transition-state theory on rev-vdW-DF2//r2SCAN+rVV10 run on a-SiO2 (4.1 OH/nm²), reaction O-H* + Ru(dmpd)2 → O-Ru(dmpd)* + Hdmpd (Ru(dmpd)2 = bis(2,4-dimethylpentadienyl)ruthenium) at a full inhibitor layer of (dimethylamino)trimethylsilane (bound by SiMe3(NMe2) + H* → SiC3H9* + C2H7N; 2.8 per nm²), 1.45 nm² cell, gas at 10 Pa (remark: not checked against measurements; from a constrained structure, not a true saddle; one patch of a glass that a learned potential made; the final products' energy is unknown; the slab has a lower form; with estimated vibrations) finished: lg(r_net / s⁻¹) per site, competing pathways excluded, T = 150 °C = -37.1, lg(r_net / s⁻¹) per site, competing pathways excluded, T = 250 °C = -30.3, lg(r_net / s⁻¹) per site, competing pathways excluded, T = 350 °C = -25.7